Calculated properties

Formula	Space group	Case	Functional	Remark	Formation enthalpy [eV]
TaHf2S2Se4	P3m1	neutral antisite Se on the S sublattice (next to 3 Ta), 36-atom supercell, elemental reference states	PET-OMat-S (machine-learned potential)	doubtful: it includes the strain energy of another functional's geometry	0.30